First-principles data

We ran r2SCAN on a neutral Sc vacancy (6-fold site) in Sc2RhGeSi in C2/m (30-atom cell) and found that its density of states within about 0.4 eV of the Fermi level is 0.485 states/eV per atom.
When a (010)-oriented surface of monoclinic MgAgInSe3 in No. 8 (film 4.2 angstroms in thickness) is calculated with LAK (remark: doubtful: it includes the strain energy of another functional's geometry), the surface energy is 0.36 J/m2.